formula & symmetry & method & shear modulus [GPa] & Young's modulus [GPa] \\
\hline
NaNiGa$_{2}$ & Cmcm & r²SCAN+rVV10 & 29 & 65 \\